Simulation summary

compound, space group, system, theory, ∫(ρ↑ − ρ↓) dV over the atom's Voronoi cell [electrons]
diamond cubic Si, Fd-3m, "Ga on Si's site next to In on Si's site, charge -1, spin 1/2, about C3v symmetry, nucleus: Si with 4 Si at 2.34 to 2.36 Å, 6.19 Å from the atom with the most spin, mean of 3 alike", PBEsol on HSE06 geometries, 0.025